Computed values

With EAM (force field), we obtain for Pt7Ni (space group Fm-3m) an atomic volume of 14.5 A^3/atom.